Calculations on the (100) facet of TaMo3CN (No. 44) (8.5 Å thin film) with MS-PBEl yield a density of states within about 0.2 eV of the Fermi level of 0.561 states/eV per atom. With BEEF-vdW, we obtain for the (100) facet of RuRhCo (No. 107) (9.2 Å thin film) a density of states within about 0.2 eV of the Fermi level of 1.421 states/eV per atom, a spin polarisation near the Fermi level of -7.06 % and a largest spin moment on one atom of 1.727 μB. With HSE06, we obtain for the (11-20) facet of PtPdNi2 (No. 166) (4.0 Å thin film) a density of states within about 0.2 eV of the Fermi level of 0.275 states/eV per atom and a spin polarisation near the Fermi level of -8.02 %. With PBEsol, we obtain for the (110) facet of Zr4CoAg (No. 123) (9.0 Å thin film) a density of states within about 0.2 eV of the Fermi level of 1.083 states/eV per atom and a largest spin moment on one atom of 0.000 μB. Calculations on the (001) facet of LaIn3Bi2 (No. 15) (9.2 Å thin film) with optPBE-vdW yield a density of states within about 0.2 eV of the Fermi level of 0.403 states/eV per atom. Calculations on the (100) facet of CaScTaIr2 (No. 119) (6.5 Å thin film) with MS-B86bl yield a density of states within about 0.2 eV of the Fermi level of 0.974 states/eV per atom. With optB86b-vdW+SOC, we obtain for PuIr2Si2 (No. 129) (remark: not the ground state) a density of states within about 0.2 eV of the Fermi level of 1.546 states/eV per atom, a largest spin moment on one atom of 4.357 μB and a largest orbital moment on one atom, in size of 2.806 μB. With HSEsol, we obtain for Ti5Ru4Al (No. 123) a density of states within about 0.2 eV of the Fermi level of 0.409 states/eV per atom.